tetragonal Cl₂Rb (I4/mmm); r2SCAN+D3(BJ); hole effective mass (harmonic mean over directions) 1.129 m0
tetragonal O₆PtSr₂Zr (I4/m); GGA-PBEsol (remark: doubtful); hole effective mass (harmonic mean over directions) 1.828 m0
orthorhombic Ge₂O₈SiSn (Pmmm); TPSS; hole effective mass (harmonic mean over directions) 1.448 m0
rhombohedral BaF₆Os (R3̄m); r²SCAN (remark: doubtful); hole effective mass (harmonic mean over directions) 8.005 m0
hexagonal CsF₂I (P6₃/mmc); GGA-PBEsol; hole effective mass (harmonic mean over directions) 1.876 m0; stiffness matrix element C11 18.46 GPa; stiffness matrix element C12 10.88 GPa; stiffness matrix element C13 11.03 GPa; stiffness matrix element C33 16.15 GPa
BaNiF6 (R-3m), +3% biaxial strain in the (0001) plane; r2SCAN-L; hole effective mass (harmonic mean over directions) 5.587 m0; strain-induced change in total energy 6.513 meV per atom; average in-plane stress (tensile positive) 2.852 GPa
triclinic C₅H₁₀N₁₀O₂ (P1̄); r2SCAN+D3(BJ); hole effective mass (harmonic mean over directions) 4.401 m0
trigonal Hg₂MgTe₆Zn₃ (P3m1), -3.6% isotropic strain within the (101̄0) plane; GGA-PBEsol (remark: doubtful: the gap is so narrow that the bands may be inverted); hole effective mass (harmonic mean over directions) 0.126 m0
PbCa3S4 (Cmmm); r²SCAN; hole effective mass (harmonic mean over directions) 0.695 m0
tetragonal GeN₈Si₄Sn (I4̄); GFN1-xTB (tight binding); hole effective mass (harmonic mean over directions) 2.108 m0; polycrystalline shear modulus in the Voigt-Reuss-Hill approximation 70.97 GPa; Hill Young's modulus EH 185.9 GPa; stiffness matrix element C11 233.6 GPa; stiffness matrix element C12 139.5 GPa
In2S3 (R-3c), +3.6% shear strain between [11-20] and [1-100]; DFT-LDA (remark: doubtful: the gap is so narrow that the bands may be inverted); hole effective mass (harmonic mean over directions) 0.626 m0
orthorhombic Sr2Si (Pnma); r²SCAN; hole effective mass (harmonic mean over directions) 0.360 m0